Computed values

a free-standing (101) film of 8 cation layers cut from polar orthorhombic (Pca21) HfO2, polar axis c, with 1 H2O taken up on each face and 1 × (H⁺ taken off on the positive face and H⁺ added on the negative face) per 36 Å² cell | r²SCAN+rVV10 (remark: not checked against measurements) | fraction of the bulk polar displacement present at the slab centre, along the bulk polar direction 110 % | magnitude of the in-plane cation off-centering relative to the anions at the slab center 0.214 Å | mid-film polar displacement δz (cations relative to anions, z toward the positive face) 0.231 Å
unsupported 6-cation-layer (001) slab cleaved from ferroelectric o-Hf0.5Zr0.5O2 (Pca21), 1 × (H⁺ attached to the negative side, Cl⁻ to the positive side) per 26 Å² cell, Hf and Zr occupying alternate planes, polar along c | r²SCAN+rVV10 (remark: not checked against measurements) | fraction of the bulk polar displacement present at the slab centre, along the bulk polar direction 110 % | magnitude of the in-plane cation off-centering relative to the anions at the slab center 0.016 Å | mid-film polar displacement δz (cations relative to anions, z toward the positive face) 0.320 Å